Simulation summary

When a small hole polaron in tetragonal Ag2GaAlTe4 (#82) is calculated with r²SCAN+rVV10 (remark: no self-trapped carrier was found), the polaron self-trapping energy is 0.00 eV. We ran DFT (r2SCAN) on an alpha-TeO2(001) slab (O termination above Te, from the bulk band edges) and found that its electron affinity (EA) is 2.76 eV.